Simulation summary

CsCl-type CoSi [Pm-3m], Pd dopant on a Co site (Pd_Co), site fraction 1/16 by N12 => substitutional energy 0.97 eV